Calculated properties

Calculations on A15 Cr₃Si with r²SCAN+rVV10 yield a density of states N(E) averaged over approximately EF ± 0.4 eV of 0.643 states/eV per atom. Calculations on the (110) surface of ScHfCu [I4mm] (6.7 Å film) with DFT-HSE06 yield a calculated bandgap of 0.0 eV. With DFT-HSE06, we obtain for the point defect Na_K in KCNSe [P2₁/c, monoclinic] (1 in 8) a cell length a of 4.548 Å, a lattice parameter b of 7.731 Å, a length of lattice vector c of 12.04 Å, a mean distance between the dopant and its 3 nearest neighbours of 2.524 Å and a volume change per atom of -3.340 %. With r²SCAN+D3(BJ)+SOC, we obtain for RbBS₂ [R3̄c, rhombohedral] (remark: doubtful: it includes the strain energy of another functional's geometry) an enthalpy of formation of -1.1 eV atom⁻¹. With DFT-r2SCAN, we obtain for the point defect Te_Sb (site 5 of 7) in Ga₅In₂Sb₇ [P1, triclinic] (1 in 14) (remark: doubtful) a substitution energy of 0.3 eV. Calculations on the ZnHgMgS₃(100) surface [Imm2, orthorhombic] (7.9 Å film) with PBEsol+D3(BJ)+U (remark: doubtful: it includes the strain energy of another functional's geometry) yield an E_surf of 0.7 J m-2. With DFT-PBEsol, we obtain for the BiPd₃(100) surface [Pmma, orthorhombic] (21.1 Å film) an E_surf of 1.1 J m-2. Calculations on the point defect V_As[0] (site 4 of 6) in B₈PAs₆Sb [Cm, monoclinic] (32-atom cell, from the pure elements) with MS-PBEl (remark: doubtful: it includes the strain energy of another functional's geometry) yield an E_form of 5.7 eV. With WC, we obtain for Ge₄S₂SeTe [P2₁/m, monoclinic] (remark: doubtful: it includes the strain energy of another functional's geometry) an enthalpy of formation of -0.2 eV atom⁻¹. Calculations on the point defect Pd_Co (site 2 of 2) in Al₆Ni₃Co₂Rh [Amm2, orthorhombic] (1 in 4) with DFT-PBEsol yield a substitution energy of -0.3 eV. Calculations on a (11-20) film of SrAl (about 9 Å thick, with In for the outermost Al) with DFT-r2SCAN yield a vacuum work function of 3.4 eV. With DFT-HSE06, we obtain for the point defect Ga_Si in Ir₂Si [Pnma, orthorhombic] (1 in 8) a substitution energy of 0.8 eV. With DFT-r2SCAN, we obtain for the point defect V_H[0] in PdKCsH₄ [I4̄m2, tetragonal] (56-atom cell, from the pure elements) an E_form of 1.2 eV. Calculations on NbHf₂CN₂ [I4mm, tetragonal] with PET-OMat-S (machine-learned potential) yield a compression modulus of 257 GPa. Calculations on the GaGe₂Bi(110) surface [I4̄2d, tetragonal] (8.5 Å film) with DFT-PBEsol yield an E_surf of 0.7 J m-2. Calculations on Zn4STe3 [Cm] with DFT-PBEsol yield a cell length a of 7.231 Å, a lattice parameter b of 4.178 Å, a length of lattice vector c of 13.82 Å, a density of 5.462 g/cm³, an average nearest-neighbor distance of 2.509 Å and a mean interatomic distance between tellurium and its 4 nearest neighbouring atoms of 2.598 Å. With DFT-r2SCAN, we obtain for Zn₈Hg₂S₂Te₅Se₃ [C2, monoclinic] an enthalpy of formation of -0.6 eV atom⁻¹. Calculations on 15R-SiC with revPBE0 yield a calculated width of the largest electronic gap close to EF of 3.593 eV and a calculated gap between the highest occupied and lowest unoccupied levels of 3.593 eV. Experiment gives it a band gap of 3.02 eV (15R, 0 K, indirect). With PET-OMat-S (machine-learned potential), we obtain for MnCuGa [P-62m] a softest optical mode frequency at q = 0 (negative if unstable) of 75.56 cm-1. With DFT-HSE06, we obtain for the CuRu₄Ti₅(101) surface [P4/m, tetragonal] (11.1 Å film) a vacuum work function of 3.4 eV. With r²SCAN+D3(BJ), we obtain for CaSr₂Ba₃ [Cmmm, orthorhombic] a density of states N(E) averaged over approximately EF ± 0.4 eV of 1.441 states/eV per atom. With SevenNet-0 (machine-learned potential), we obtain for the SnSi₂Ge₃(010) surface [Cmc2₁, orthorhombic] (10.5 Å film, hydrogen-capped) a surface energy referenced to the bulk and molecular H₂ of 0.088 J m-2. With DFT-r2SCAN, we obtain for CdHg4SSe4 [F222] a cell length a of 6.126 Å, a lattice parameter b of 6.129 Å and a length of lattice vector c of 30.56 Å. With rVV10, we obtain for the point defect V_Se[0] (site 3 of 8) in In₆SSe₈ [Cm, monoclinic] (45-atom cell) a density of states N(E) averaged over approximately EF ± 0.4 eV of 0.096 states/eV per atom.